DFT results

When hexagonal YAlO3 is calculated with r²SCAN+rVV10, the net moment is 0.00 μB/atom. We ran r²SCAN+rVV10 on cubic Rb3Sb and found that its net moment is 0.00 μB/atom. We ran PBE on Na2Au (space group I4/mcm) and found that its net moment is 0.00 μB/atom. We ran r2SCAN on BaMg4Si3 (space group P4/mmm) and found that its net moment is 0.00 μB/atom. When K2Be3S4 (space group Ibam) is calculated with r2SCAN, the net moment is 0.00 μB/atom. We ran r²SCAN+rVV10 on ordered CsAgI0.5Br1.5 (space group Amm2) and found that its net moment is 0.00 μB/atom. We ran r2SCAN on Sm3Sc3IrPd2 (space group P-62m) (remark: 4f moments left out) and found that its net moment is 0.00 μB/atom. When CaNi3 (space group R-3m) is calculated with r2SCAN, the net moment is 0.26 μB/atom.